Simulation summary

PBEsol gives ordered Mg0.5Zn0.5S in No. 26 a formation energy of -1.1 eV atom⁻¹.